First-principles data

| Formula | Symmetry | Case | Theory | Result |
|---|---|---|---|---|
| Ta2N | P-31m | chlorine trapped by the nitrogen vacancy, energetically most favorable N site, Cl adjacent to 6 Ta | r2SCAN | lowest of the three local vibrational mode energies of Cl (host atoms fixed) 45 meV; energy quantum of the second-highest of the three localised chlorine vibrations with the host held fixed 45 meV; ħω_max of the three Cl modes (fixed host) 45 meV |
| LiC6 | P6/mmm | r2SCAN structure | PBEsol | G/A (ballistic) across (0001) 0.321 ×10¹⁵ S/m²; G/A (ballistic) across (10-10) 0.710 ×10¹⁵ S/m²; G/A (ballistic) across (11-20) 0.705 ×10¹⁵ S/m²; G/A (ballistic) across (10-11) 0.544 ×10¹⁵ S/m² |